DFT results

ZnCoF5 (P-1)
functional: r²SCAN+U
field gradient Vzz (Zn): 3.17 ×10²¹ V/m²
field gradient's asymmetry (Zn): 0.29
quadrupole coupling size (Zn): 9.34 MHz
highest NQR line (Zn): 2.76 MHz